Simulation summary

an isolated pair of neutral Zr and Lu atoms, lowest electronic state found, relative to the separate atoms
functional: scalar-relativistic LDA
remark: not checked against measurements
two-body interaction energy at 0.35 Å separation: 9561.3 eV
two-body interaction energy at 0.4 Å separation: 6543.9 eV
two-body interaction energy at 0.45 Å separation: 4605.1 eV
two-body interaction energy at 0.5 Å separation: 3270.5 eV
two-body interaction energy at 0.6 Å separation: 1698.9 eV
two-body interaction energy at 0.7 Å separation: 955.5 eV

pair of neutral K and Ge atoms in vacuum, lowest-energy electronic solution found, vs. two non-interacting atoms
functional: scalar-relativistic ωB97M-V
remark: not checked against measurements
two-body interaction energy at 0.2 Å separation: 11239.0 eV
two-body interaction energy at 0.25 Å separation: 6865.7 eV
two-body interaction energy at 0.3 Å separation: 4438.0 eV
two-body interaction energy at 0.35 Å separation: 3028.7 eV
two-body interaction energy at 0.4 Å separation: 2167.1 eV
two-body interaction energy at 0.45 Å separation: 1593.3 eV

an isolated pair of neutral In and Ir atoms, lowest electronic state found, relative to the separate atoms
functional: scalar-relativistic CCSD(T)
remark: not checked against measurements
two-body interaction energy at 0.9 Å separation: 465.8 eV
two-body interaction energy at 1 Å separation: 294.3 eV

pair of neutral C and Al atoms in vacuum, lowest-energy electronic solution found, vs. two non-interacting atoms
functional: scalar-relativistic MP2
remark: not checked against measurements
two-body interaction energy at 0.07 Å separation: 10150.6 eV
two-body interaction energy at 0.1 Å separation: 6034.3 eV
two-body interaction energy at 0.125 Å separation: 4237.8 eV
two-body interaction energy at 0.15 Å separation: 3128.0 eV
two-body interaction energy at 0.2 Å separation: 1899.3 eV
two-body interaction energy at 0.25 Å separation: 1260.1 eV

pair of neutral Mg and Ir atoms in vacuum, lowest-energy electronic solution found, vs. two non-interacting atoms
functional: scalar-relativistic MP2
remark: not checked against measurements; lacks spin-orbit coupling, which matters here
two-body interaction energy at 0.9 Å separation: 170.8 eV
two-body interaction energy at 1 Å separation: 107.7 eV
two-body interaction energy at 1.1 Å separation: 68.06 eV
two-body interaction energy at 1.2 Å separation: 43.44 eV
two-body interaction energy at 1.3 Å separation: 28.09 eV
two-body interaction energy at 1.4 Å separation: 18.05 eV

pair of neutral Br and Mo atoms in vacuum, lowest-energy electronic solution found, vs. two non-interacting atoms
functional: scalar-relativistic Hartree-Fock
remark: not checked against measurements
two-body interaction energy at 0.3 Å separation: 9230.7 eV
two-body interaction energy at 0.35 Å separation: 6153.5 eV
two-body interaction energy at 0.4 Å separation: 4297.6 eV
two-body interaction energy at 0.45 Å separation: 3135.2 eV
two-body interaction energy at 0.5 Å separation: 2252.9 eV
two-body interaction energy at 0.6 Å separation: 1206.7 eV

pair of neutral Cd and La atoms in vacuum, lowest-energy electronic solution found, vs. two non-interacting atoms
functional: scalar-relativistic Hartree-Fock
remark: not checked against measurements
two-body interaction energy at 0.8 Å separation: 744.7 eV
two-body interaction energy at 0.9 Å separation: 468.0 eV
two-body interaction energy at 1 Å separation: 295.6 eV
two-body interaction energy at 1.1 Å separation: 190.4 eV
two-body interaction energy at 1.2 Å separation: 126.0 eV
two-body interaction energy at 1.3 Å separation: 85.69 eV

pair of neutral Pd and Ta atoms in vacuum, lowest-energy electronic solution found, vs. two non-interacting atoms
functional: scalar-relativistic MP2
remark: not checked against measurements; lacks spin-orbit coupling, which matters here
two-body interaction energy at 1.8 Å separation: -0.135 eV